{"compound": "amorphous InGaZnO4 of low density (5.53 g/cm³)", "system": "Zn atom (with a share of the trapped electrons; neighbours O at 1.88 Å; H at 1.64 Å; nearest metal In at 2.58 Å; 1.64 Å from the defect) at an O vacancy holding one H (charge -1; as H on metal; the missing O was bonded to 1 Ga and 2 Zn; nearest metals Zn at 1.8 Å, Zn at 2.5 Å, Ga at 2.7 Å, Zn at 3.4 Å and Ga at 3.8 Å)", "method": "r2SCAN ΔSCF", "remark": "not checked against measurements; a learned potential made the glass; metals trap two of the electrons, and in HSE06 such forms are almost never as stable as charge +1; without the cell's charged background, about 0.2 eV higher per unit of positive charge", "Zn 2p XPS binding energy shift vs. the mean over Zn atoms in the defect-free film [eV]": 0.58}